Computed values

- RbSbTe$_{2}$(10-14) surface in R-3m, rhombohedral: r²SCAN+rVV10 IP 4.35 eV